First-principles data

AM05 predicts that Sb₂TaOsO₈ in I4̄, no. 82 has a density of electronic states g(E) within roughly 0.4 eV on either side of the Fermi level of 0.253 states/eV per atom, a spin polarisation of the electronic states near the Fermi level of -17.76 % and a largest single-site spin moment (m_max) of 0.423 μB.